Relaxed structures from a DFT study of O on P's site next to O on P's site in GaP (F-43m)

They can include metastable forms, forms that only their symmetry keeps from distorting, and reference structures, such as a clean host or a free molecule. Many lattices were held, and may come from another functional. Learned potentials proposed many of the starting structures, and made any amorphous part.

A supercell with the defect (32 Ga, 2 O and 30 P atoms, charge -2), relaxed in r2SCAN:
64
Lattice="0 0 10.9039 0 10.9039 0 -10.9039 0 0" pbc="T T T"
Ga -0.226 0.025 0.039
Ga -8.209 2.671 0.001
Ga -8.221 8.18 0.038
Ga -2.715 2.833 0.058
Ga -10.884 5.414 0.07
Ga -2.328 8.221 0.542
O -1.61 10.025 1.072
P -4.072 1.379 1.339
P -6.755 4.008 1.335
P -9.638 1.33 1.373
P -9.437 6.706 1.413
P -4.182 6.883 1.356
P -6.854 9.576 1.352
P -1.429 4.246 1.524
O -1.497 7.551 2.209
Ga -2.62 10.875 2.535
Ga -0.018 2.785 2.733
Ga -8.06 5.357 2.732
Ga -5.51 8.216 2.723
Ga -8.27 10.853 2.728
Ga -5.399 2.713 2.768
Ga -2.663 6.08 2.976
Ga -10.813 7.469 3.2
P -4.018 9.532 3.998
P -6.83 1.309 4.075
P -1.348 1.326 4.05
P -9.465 4.045 4.1
P -4.052 4.161 4.069
P -6.796 6.802 4.134
P -9.616 9.423 4.086
Ga -2.76 7.816 5.133
Ga -10.805 5.728 5.157
Ga -2.718 2.779 5.413
Ga -0.059 10.806 5.446
Ga -5.39 10.893 5.402
Ga -8.18 2.655 5.464
Ga -5.448 5.4 5.503
Ga -8.151 8.188 5.508
P -1.304 4.258 6.671
P -1.456 9.377 6.703
P -9.593 1.31 6.806
P -4.059 1.37 6.794
P -6.844 4.046 6.843
P -4.119 6.823 6.842
P -9.518 6.821 6.852
P -6.763 9.559 6.852
Ga -0.031 2.797 8.088
Ga -5.432 2.715 8.18
Ga -8.19 5.444 8.2
Ga -2.681 5.531 8.188
Ga -0.034 8.174 8.174
Ga -2.767 10.823 8.152
Ga -8.222 10.89 8.209
Ga -5.385 8.209 8.27
P -6.811 1.339 9.543
P -1.429 1.436 9.476
P -9.556 4.059 9.547
P -4.065 4.127 9.521
P -6.84 6.832 9.555
P -9.646 9.548 9.614
P -1.317 6.869 9.673
P -3.948 9.473 9.681
Ga -5.453 5.471 10.89
Ga -5.406 10.88 10.874

A supercell with the defect (32 Ga, 2 O and 30 P atoms, charge -2), relaxed in HSE06:
64
Lattice="0 0 10.9039 0 10.9039 0 -10.9039 0 0" pbc="T T T"
Ga -0.233 0.021 0.041
Ga -8.208 2.669 0.002
Ga -8.219 8.181 0.036
Ga -2.713 2.836 0.061
Ga -10.886 5.415 0.072
Ga -2.321 8.218 0.548
O -1.614 10.026 1.069
P -4.073 1.381 1.338
P -6.755 4.008 1.335
P -6.855 9.579 1.349
P -9.641 1.329 1.371
P -9.434 6.706 1.41
P -4.178 6.887 1.356
P -1.431 4.252 1.53
O -1.495 7.548 2.212
Ga -2.618 10.875 2.529
Ga -0.017 2.788 2.734
Ga -8.059 5.358 2.732
Ga -5.509 8.219 2.723
Ga -8.273 10.851 2.728
Ga -5.399 2.713 2.77
Ga -2.663 6.089 2.983
Ga -10.815 7.465 3.193
P -1.348 1.325 4.049
P -4.018 9.536 3.996
P -6.831 1.308 4.074
P -9.463 4.045 4.101
P -4.049 4.162 4.065
P -6.795 6.803 4.132
P -9.619 9.418 4.084
Ga -2.769 7.814 5.134
Ga -10.806 5.724 5.16
Ga -2.717 2.779 5.413
Ga -0.059 10.803 5.446
Ga -5.39 10.895 5.404
Ga -8.179 2.653 5.464
Ga -5.446 5.399 5.5
Ga -8.153 8.187 5.506
P -1.304 4.259 6.671
P -1.458 9.372 6.699
P -9.594 1.309 6.805
P -4.058 1.37 6.795
P -6.843 4.046 6.841
P -4.122 6.824 6.844
P -9.517 6.82 6.852
P -6.765 9.56 6.852
Ga -0.029 2.797 8.089
Ga -5.431 2.716 8.18
Ga -8.188 5.443 8.201
Ga -2.681 5.532 8.189
Ga -0.032 8.175 8.174
Ga -2.766 10.819 8.153
Ga -8.221 10.891 8.208
Ga -5.385 8.212 8.272
P -6.81 1.339 9.542
P -1.429 1.437 9.476
P -9.556 4.06 9.548
P -4.065 4.128 9.521
P -6.839 6.833 9.554
P -9.647 9.551 9.614
P -1.317 6.872 9.674
P -3.944 9.468 9.684
Ga -5.451 5.472 10.892
Ga -5.404 10.88 10.872

A supercell with the defect (32 Ga, 2 O and 30 P atoms, charge -2), relaxed in PBEsol:
64
Lattice="0 0 10.9039 0 10.9039 0 -10.9039 0 0" pbc="T T T"
Ga -0.229 0.029 0.037
Ga -8.209 2.669 0.002
Ga -8.22 8.182 0.041
Ga -2.72 2.833 0.059
Ga -10.887 5.416 0.068
Ga -2.333 8.225 0.534
O -1.62 10.033 1.063
P -4.075 1.38 1.34
P -6.757 4.007 1.336
P -9.637 1.329 1.373
P -9.442 6.707 1.416
P -4.18 6.876 1.352
P -6.848 9.571 1.357
P -1.432 4.248 1.526
O -1.511 7.554 2.214
Ga -2.621 10.874 2.535
Ga -0.014 2.787 2.735
Ga -8.064 5.358 2.735
Ga -5.501 8.211 2.73
Ga -8.269 10.849 2.728
Ga -5.403 2.712 2.771
Ga -2.657 6.05 2.954
Ga -10.824 7.472 3.204
P -4.005 9.525 4.005
P -6.829 1.305 4.078
P -1.347 1.328 4.051
P -9.469 4.05 4.105
P -4.047 4.167 4.062
P -6.796 6.801 4.135
P -9.617 9.42 4.09
Ga -2.727 7.813 5.129
Ga -10.823 5.731 5.157
Ga -2.717 2.779 5.412
Ga -5.385 10.889 5.401
Ga -8.18 2.656 5.462
Ga -5.445 5.403 5.502
Ga -8.152 8.186 5.511
Ga -0.057 10.809 5.45
P -1.305 4.264 6.667
P -1.457 9.377 6.704
P -9.592 1.314 6.807
P -4.056 1.369 6.795
P -6.843 4.048 6.84
P -9.523 6.819 6.85
P -4.112 6.83 6.834
P -6.759 9.558 6.854
Ga -0.031 2.802 8.086
Ga -5.433 2.715 8.178
Ga -8.192 5.446 8.197
Ga -2.682 5.534 8.186
Ga -0.029 8.178 8.176
Ga -2.766 10.821 8.157
Ga -8.218 10.891 8.207
Ga -5.381 8.206 8.272
P -6.808 1.338 9.544
P -1.433 1.443 9.473
P -9.556 4.061 9.548
P -4.066 4.128 9.518
P -6.842 6.833 9.553
P -9.643 9.552 9.616
P -1.318 6.872 9.671
P -3.938 9.462 9.692
Ga -5.459 5.469 10.887
Ga -5.405 10.876 10.876

A supercell with the defect (32 Ga, 2 O and 30 P atoms, charge -2), relaxed in RPBE:
64
Lattice="0 0 10.9039 0 10.9039 0 -10.9039 0 0" pbc="T T T"
Ga -0.213 0.038 0.027
Ga -8.209 2.668 0.002
Ga -8.218 8.186 0.038
Ga -2.715 2.832 0.062
Ga -10.891 5.419 0.072
Ga -2.357 8.221 0.511
O -1.602 10.035 1.066
P -4.072 1.38 1.345
P -6.761 4.006 1.336
P -9.635 1.333 1.374
P -9.442 6.716 1.414
P -4.185 6.862 1.351
P -6.845 9.574 1.355
P -1.437 4.249 1.534
O -1.521 7.571 2.224
Ga -2.619 10.872 2.549
Ga -0.015 2.79 2.739
Ga -8.067 5.36 2.736
Ga -5.499 8.21 2.729
Ga -8.267 10.854 2.727
Ga -5.404 2.713 2.772
Ga -2.665 6.028 2.969
Ga -10.818 7.487 3.205
P -3.995 9.516 4.01
P -6.826 1.304 4.079
P -1.346 1.329 4.057
P -9.475 4.054 4.112
P -4.047 4.164 4.066
P -6.797 6.803 4.137
P -9.618 9.43 4.086
Ga -2.714 7.783 5.118
Ga -10.844 5.743 5.151
Ga -2.715 2.778 5.417
Ga -5.379 10.882 5.399
Ga -8.182 2.652 5.463
Ga -5.447 5.403 5.507
Ga -8.156 8.19 5.51
Ga -0.061 10.807 5.454
P -1.307 4.27 6.663
P -1.462 9.365 6.694
P -9.595 1.311 6.809
P -4.054 1.365 6.796
P -6.845 4.044 6.842
P -9.529 6.817 6.848
P -4.112 6.832 6.836
P -6.757 9.559 6.854
Ga -0.032 2.81 8.08
Ga -5.43 2.713 8.179
Ga -8.194 5.445 8.196
Ga -2.683 5.534 8.186
Ga -0.031 8.18 8.173
Ga -2.758 10.814 8.154
Ga -8.216 10.89 8.207
Ga -5.379 8.208 8.274
P -6.805 1.336 9.544
P -1.428 1.447 9.466
P -4.064 4.124 9.518
P -9.558 4.062 9.551
P -6.843 6.834 9.55
P -9.64 9.554 9.613
P -1.321 6.87 9.667
P -3.932 9.458 9.696
Ga -5.464 5.462 10.884
Ga -5.399 10.878 10.877
